Computed values

* rhombohedral yttrium bismuth oxide Y₃BiO₆ (space group R3̄), indium-on-yttrium substitution (InY), 1-in-12 replacement: vdW-DF2 (remark: doubtful: it includes the strain energy of another functional's geometry) substitution energy 6.09 eV
* CdClI, fluorine-on-chlorine substitution (FCl) in a sheet, 1-in-12 replacement: HSE06 hybrid DFT substitution energy -1.43 eV